First-principles data

An O atom (in C2H8AlHfO3; bonded to H, Al and Hf) of the adsorbed product of the step Hf-O-H* + AlMe3 → Hf-O-AlMe2* + CH4 (earlier: HfCl4 binds at O-H and loses Cl as HCl, then H2O replaces the grafted group's Cl with OH, releasing HCl (three times)) on silanol-terminated SiO2 (α-cristobalite, (101) face) with 4.9 single ≡Si–OH sites per nm² (adsorbate coverage of 0.61 per nm²) was studied in HSE06 ΔSCF on r²SCAN+rVV10 geometries (remark: not checked against measurements; the product may have lower forms), where its core-level O 1s binding-energy shift (relative to O bonded to 2 H in gaseous H2O) equals -1.10 eV.
An H atom (of a hydroxyl; nearest O at 0.979 and 1.97 Å; its O has In at 2.13 Å (which has 5 O), In at 2.19 Å (6 O)) at interstitial H (charge +1; as a hydroxyl; nearest metals Zn at 2.3 Å, In at 2.5 Å, In at 2.6 Å, Ga at 2.8 Å and Zn at 3.0 Å) in am-InGaZnO4 was studied in DFT (r2SCAN) (remark: such values missed their lab check, which had only other elements; a learned potential made the glass), where its quadrupole coupling C_Q of ²H equals 0.252 MHz and its field-gradient asymmetry η equals 0.09.
Within rev-vdW-DF2, the reaction CCHC(C)CHCHCC* → CCHCHC(C)CHC* + C* on Ru(0001) (remark: not checked against measurements) is found to have a reaction energy (each species adsorbed separately) of -0.60 eV.
Within rev-vdW-DF2 on r²SCAN+rVV10 geometries, one N2 molecule in amorphous HfO2 (at one cell's lowest site, centred 2.18 Å from the nearest atom of the undisturbed glass, closest contact N to O 2.34 Å) (remark: not checked against measurements; a learned potential made the glass; for the intact gas, which may also react with the glass) is found to have a solution energy (from the free gas, negative if bound) of 1.47 eV.